DFT results

DFT-LDA predicts that TiCo3 (space group I4/mmm) has a mean density of states in a window of roughly ±0.4 eV centred on EF of 1.409 states/eV per atom, a spin polarisation of the electronic states near the Fermi level of -3.48 % and a maximum site-projected spin moment of 0.229 μ_B. vdW-DF predicts that hexagonal Al1 C2 In1 V4 (space group No. 187) (1 + 1 superlattice) (remark: doubtful: it includes the strain energy of another functional's geometry) has a ΔHf of -0.43 eV atom⁻¹. DFT-LDA gives cubic Ir1 Ni1 Sc2 (space group No. 225) (remark: doubtful: it includes the strain energy of another functional's geometry) a ΔHf of -0.82 eV atom⁻¹. DFT-LDA gives an ultrathin sheet of Ge1 Sb2 Se4 (two layers, parallel, Se over Se) (remark: doubtful: the k-mesh, or the interpolation on it, may be too coarse) a vacuum work function of 5.72 eV. r²SCAN gives TaMoRh2 (space group P4/mmm) (3 + 3 superlattice) a ΔHf of -0.32 eV atom⁻¹. MACE-MPA-0 (machine-learned potential) predicts that orthorhombic Nb1 Pd6 Ta1 (space group No. 25) (1 + 1 superlattice) has a bulk modulus B0 of 191 GPa. HSE predicts that trigonal Cr1 Mo1 P2 (space group No. 164) (3 + 3 superlattice) has a computed electronic band gap of 0.00 eV. r²SCAN predicts that TiSnS4 (space group P-4m2) (2 + 2 superlattice) has an average electron effective mass of 0.53 m_0. r²SCAN predicts that trigonal Cd2 S1 Se1 (space group No. 156) (1 + 1 superlattice) has a modulus of rigidity (Hill average) of 15.69 GPa, a VRH Young's modulus of 43.05 GPa, a ν_VRH of 0.372, a speed of sound (longitudinal, polycrystalline) of 3.872 km/s, a speed of sound (shear waves, polycrystal) of 1.748 km/s and a θD^el of 195.2 K. r²SCAN predicts that rhombohedral Ba2 Cu1 Pt1 (space group No. 160) has a mean density of states in a window of roughly ±0.4 eV centred on EF of 0.699 states/eV per atom. GGA-PBEsol predicts that orthorhombic Au1 K1 P1 Rb1 (space group No. 40) (remark: doubtful: two programs disagree under PBEsol) has a directional harmonic mean hole mass ⟨1/mh*⟩⁻¹ of 1.626 m_0. M06-SX predicts that MoWSiGe3 (space group Amm2) (1 + 1 superlattice) has a mean density of states in a window of roughly ±0.4 eV centred on EF of 0.077 states/eV per atom.